DFT results

a shorted capacitor of polar (Pca21) Hf0.5Zr0.5O2 (111) between Ru(0001) electrodes, 6 cation planes thick, ordered alloy, hcp Ru strained to fit the film, abrupt single-domain model, polarization counted from cubic fluorite, with Nb in place of all the outermost cations and 1/2 O added for each outermost cation at its top interface, polarized away from the top interface
functional: LDA on r2SCAN+rVV10 geometries
remark: not checked against measurements
change in electron barrier height at the top interface relative to the stoichiometric interface: -0.31 eV

short-circuited W(110)/Hf<sub>0.5</sub>Zr<sub>0.5</sub>O<sub>2</sub>(001)/W(110) capacitor with a polar Pca2_1 film, bcc tungsten constrained to the film's in-plane cell, ordered alloy 8 cationic layers thick, one domain, sharp interfaces, 1/2 surplus nitrogen per outer-layer cation on the top-electrode side, polarization defined against cubic fluorite and pointing away from that side
functional: r2SCAN+rVV10
remark: not checked against measurements
change in electron barrier height at the top interface relative to the stoichiometric interface: 0.17 eV